DFT results

Q: What does ωB97M-V//ωB97X-D3(BJ) give for the gas-phase dissociative ionization e⁻ + Sb(OEt)3 → Sb(OEt)2 + OEt⁺ (rearranged) + 2 e⁻ (remark: not checked against measurements)?
A: The thermochemical threshold at 0 K is 9.48 eV.

Q: What does B2GP-PLYP-D3(BJ)//ωB97X-D3(BJ) give for electron-impact cracking of TiOBr2 gas to TiOBr⁺ + Br + 2e⁻ (remark: not checked against measurements)?
A: The thermochemical threshold at 0 K is 11.81 eV.

Task: estimate the r2SCAN+rVV10 result for the reaction Si-H* + GaEt3 → Si-GaEt2* + C2H6 (ligand exchange on a hydrogen-ended surface) on H-terminated Si(100)-(2×1) with one H per dimer atom (cell area 1.18 nm²).
Answer: TS bond length of the new H-C bond 1.59 Å, TS bond length of the new Ga-Si bond 2.68 Å, TS bond length of the scissile Si-H bond 1.85 Å, TS bond length of the scissile Ga-C bond 2.20 Å and lower limit on ν_i of the TS imaginary mode 1089 cm-1

Task: estimate the r²SCAN result for a near-interface N dangling bond with mixed back bonds (two Si, one Ga) for Si3N4 on polar-oriented Al0.25Ga0.75N (1.1 Å into the amorphous Si3N4 from interface 1, the metal face, (0001), of Al0.25Ga0.75N against Si3N4, Fermi level at the VBM of Al0.25Ga0.75N, against H2 molecules) (remark: one site in one model; not checked against measurements).
Answer: formation energy relative to the H-passivated site (q = +1) 0.98 eV, formation energy relative to the H-passivated site (q = 0) 1.70 eV and formation energy relative to the H-passivated site (q = -1) 3.03 eV

Q: What does r²SCAN give for a Zn atom (with a share of the trapped electrons; neighbours O at 2.01, 2.02 and 2.04 Å; nearest metal In at 2.65 Å; 1.52 Å from the defect) at an O vacancy (charge 0; the missing O was bonded to 2 In, 1 Ga and 1 Zn; nearest metals Zn at 1.5 Å, In at 1.9 Å, Ga at 2.1 Å, In at 3.0 Å and Ga at 3.6 Å) in InGaZnO4 (amorphous, quench rate = 3 K/ps) (remark: a learned potential made the glass; includes a lasting rearrangement of the glass)?
A: The excess s-electron population in the atomic sphere over that of the same atom in the absence of the defect is 0.09.

Task: estimate the ωB97M(2)//PBE0-D3(BJ) result for the gas-phase reaction AlH2(N(CH3)2) → AlH3 + CH3NCH2 (remark: the same calculation in ωB97M-V missed its lab check on main-group barriers; the saddle lies below the separated products).
Answer: activation enthalpy at 298 K (one step) 165.0 kJ/mol

Task: estimate the PBEsol result for the band of the Hf-N stretch of N bonded to two C and Hf (mixed with the skeletal bend at N bonded to two C and Hf; the lower in wavenumber of 2 such; 2 modes per cell) at the reacting site before the step O-H* + O-Hf(NEtMe)3* → (O)2Hf(NEtMe)2* + HNEtMe (earlier: Hf(NEtMe)4 binds at O-H and loses NEtMe as HNEtMe) on a-SiO2 (4.1 OH/nm²) (1.5 nm² surface cell) (remark: such values missed their lab check in r2SCAN+rVV10; one small patch, and a learned potential made the glass).
Answer: ω_harm (intensity-weighted mean) 500 cm-1

Q: What does PBE0-D3(BJ)//ωB97X-D3(BJ) give for the gas-phase dissociative ionization e⁻ + Si(NMe2)3(OH) → Si(NMe2)3 + OH⁺ + 2 e⁻ (remark: not checked against measurements)?
A: The thermochemical threshold at 0 K is 18.43 eV.

Task: estimate the rev-vdW-DF2 result for the reaction Ru(cymene)(chd)* → Ru(cyclo[CH2CHCHCHCHCH])(cymene)* + H* on Ru(0001) (chd: 1,3-cyclohexadiene, cymene: p-cymene) (remark: this method puts whole depositions too far uphill).
Answer: reaction energy for separately adsorbed reactants and products -2.55 eV

Q: What does r²SCAN give for an interstitial H atom in NiSi (Pnma) (a further low-energy site, H surrounded by 2 Ni and 2 Si, offset 1.58 Å from the closest undisplaced Ni position) (remark: rough, from a coarse k-mesh)?
A: The trace of the relaxation volume tensor is 3.6 Å^3.

Task: estimate the rev-vdW-DF2//r2SCAN+rVV10 result for the reaction O-[C5H13O2Si]* + Hf(OtBu)4 → O-Hf(OtBu)3* + [C5H13O2Si]OtBu* (Hf(OtBu)4 = tetrakis(tert-butoxo)hafnium) at a full inhibitor layer of trimethoxy(propyl)silane (bound by Si(nPr)(OMe)3 + H* → SiC5H13O2* + CH4O; 2.5 per nm²) on amorphous HfO2 with 6.7 OH per nm² (1.19 nm² cell) (remark: not checked against measurements; a higher saddle may lie on the way; an unconfirmed saddle; crowded by its periodic images; one patch of a glass that a learned potential made).
Answer: activation barrier relative to the adsorbed state 3.39 eV

Task: estimate the scalar-relativistic CCSD(T) result for the Na–Ru pair (neutral atoms, isolated) (lowest state found, referenced to the free atoms) (remark: not checked against measurements).
Answer: pair potential V(r) at r = 2 Å 0.438 eV, pair potential V(r) at r = 2.2 Å -0.540 eV and pair potential V(r) at r = 2.4 Å -1.020 eV

Task: estimate the B3LYP-D4/C-PCM result for the fourth transition state in the aqueous cleavage of the Si-N bond of SiF3-NH2 (a cluster model of silicon nitride) by H3PO4 (3 further explicit waters, etchant at 1 mol/L, associative path; at this point: Si-N breaks and 4 H transfers).
Answer: Si–N(leaving group) distance 2.611 Å and imag. freq. (abs. value) 223 cm-1

Q: What does HSE06 give for Si on Ge's site in rutile GeO2 (P42/mnm)?
A: The d_NN(Si–O) at q = 0 is 1.79 Å and the displacement of Si from the lattice site in charge state 0 is 0.00 Å.

Q: What does LAK ΔSCF on r2SCAN geometries give for an In atom (with a share of the trapped electrons; neighbours O at 2.11, 2.12, 2.17 and 2.20 Å; nearest metal Zn at 2.60 Å; 2.17 Å from the defect) at an O vacancy holding one H (charge -1; as H on metal; the missing O was bonded to 1 In, 1 Ga and 2 Zn; nearest metals Zn at 1.6 Å, In at 2.0 Å, In at 2.2 Å, Zn at 2.3 Å and Ga at 3.0 Å) in amorphous oxide with a metal composition of In:Ga:Zn = 4:2:3 (remark: not checked against measurements; a learned potential made the glass; it may ionize in a larger cell; metals trap two of the electrons, and in HSE06 such forms are almost never as stable as charge +1; without the cell's charged background, about 0.2 eV higher per unit of positive charge)?
A: The In 3d core-level binding energy shift relative to the In average in the defect-free film is -0.10 eV.

Task: estimate the HSE06 result for a Si vacancy near the interface of SiO2 on the polar faces of 4H-SiC (0.7 Å into the 4H-SiC from interface 1, the Si face, (0001), of 4H-SiC against SiO2, at a site bonded to 3 C + 1 O) (remark: one site in one model; not converged with the cell's size; this method missed its lab check).
Answer: optical charge-transition level from charge -2 to -3, relative to the 4H-SiC VBM 3.26 eV, ionic relaxation energy in charge state -3 after a vertical transition from charge state -2 0.43 eV, optical charge-transition level from charge -3 to -2, relative to the 4H-SiC VBM 2.42 eV, ionic relaxation energy in charge state -2 after a vertical transition from charge state -3 0.41 eV and offset ΔQ of the potential energy minima in the configuration coordinate diagram, -2/-3 1.0 amu^½ Å

Q: What does r²SCAN give for InGaZnO4 (R3m) with Al on 25% of the Zn sites (3.1×10²¹ cm⁻³) (crystal with Ga and Zn in separate layers, periodic array of neutral dopants, at the undoped r2SCAN lattice, no spin-orbit coupling) (remark: the same calculation in HSE06 missed its lab check)?
A: The optical band gap widening of the undoped host with the same number of electrons in the rigid-band model is 1.984 eV, the rigid-band conductivity effective mass of the pure host at the same free-electron density is 0.659 m0 and the unscreened plasma energy of the undoped host in the rigid-band approximation at the same electron concentration is 2.53 eV.

Q: What does transition-state theory on r2SCAN+rVV10 with PBEsol's prefactor give for a lone W adatom at a square-microfaceted A step on Pt(111) (remark: this method missed its lab check on barriers; the adatom is metastable, as it's lower once it enters or rearranges the surface; the slab's magnetism may be an artefact)?
A: The k_hop,down per path (T = 25 °C) is 9e-09 s⁻¹, the k_hop,down per path (T = 100 °C) is 0.00013 s⁻¹, the k_hop,down per path (T = 250 °C) is 6.8 s⁻¹ and the k_hop,down per path (T = 400 °C) is 2900 s⁻¹.

Q: What does HSE06 give for V_O near the a-Al2O3/bixbyite-In2O3(001) interface (2.4 Å into the bixbyite In2O3 from interface 1, at a site bonded to 4 In) (remark: one site in one model; one charge is only metastable; this method missed its lab check)?
A: The thermodynamic charge transition level ε(+2/+1) above the valence-band maximum of bixbyite In2O3 is 2.86 eV, the transition level below conduction band of bixbyite In2O3 (+2/+1) is -0.26 eV, the (+2/+1) charge transition level above the VBM of amorphous Al2O3 is 3.01 eV, the E_C − E_t (+2/+1, a-Al2O3) is 2.43 eV, the thermodynamic charge transition level ε(+2/0) above the valence-band maximum of bixbyite In2O3 is 2.77 eV and the transition level below conduction band of bixbyite In2O3 (+2/0) is -0.17 eV.

Q: What does B2GP-PLYP-D3(BJ)//ωB97X-D3(BJ) give for gaseous SiH(OMe)2 (name: hydridodimethoxosilicon) (remark: not checked against measurements)?
A: The vertical ionization energy is 7.64 eV, the IE_ad is 6.26 eV, the VEA is 0.30 eV, the electron affinity (adiabatic) is 1.15 eV and the vertical detachment energy (VDE) of the anion is 1.90 eV.

Q: What does harmonic transition-state theory on optB88-vdW//rev-vdW-DF2 give for N2H4* → 2 NH2* on F-precovered Mo(110) (7.1 F/nm²) (supercell area of 1.12 nm²) (remark: the same calculation in rev-vdW-DF2 missed its lab check on clean surfaces' barriers; the layer rearranges into a higher form than its reference, and a lower one may exist)?
A: The log10 k_fwd (s⁻¹) at 200 °C is 9.8, the log10 k_fwd (s⁻¹) at 300 °C is 10.5, the log10 k_fwd (s⁻¹) at 400 °C is 11.0 and the common logarithm of the rate constant of the back reaction in s⁻¹ per site, at 300 °C and unit coverages is -8.2.

Q: What does HSE06 on r2SCAN+rVV10 geometries give for Al in place of Hf paired with a vacancy of O at the 180° domain wall on (010) in polar orthorhombic (Pca21) HfO2 (with the tetragonal pattern reversed and the polar layers in register, which is locally Pbca, charge +1, defect at (0, 0, 0) and (-0.25, -0.25, 0.25) of the non-polar parent's cell, 3-fold O site, one defect per 53 Å² of wall, wall moving with oxygen crossing the cation plane) (remark: not checked against measurements; the wall slides freely from some places; a lower path may be missing; uncorrected for its images' field, which can attract the wall)?
A: The ΔE_barrier for the DW to pass the defect, overall, easier direction is 1.144 eV and the overall energy barrier for the domain wall to pass the defect, harder direction is 1.145 eV.

Task: estimate the r2SCAN+rVV10 result for perovskite BaTiO3 with 2 substitutional Ta_Ti and 1 V_Ba in 8 formula units (most stable configuration found, cell and ions fully relaxed, Cm symmetry) (remark: not checked against measurements).
Answer: maximum displacement d_max of O from its ideal site 0.08 Å

Q: What does rev-vdW-DF2 give for the bond-breaking step that turns adsorbed AlHCl2 into adsorbed AlHCl plus chlorine adatom on Al/Co-terminated CoAl(110)?
A: The stretched Al-Cl bond length in the TS geometry (bond breaking) is 2.55 Å, the imaginary frequency of the transition state (magnitude, rigid slab) is 78 cm-1, the q_Bader(ads) at the TS is -0.04 e and the zero-point energy contribution to the forward activation barrier is -0.01 eV.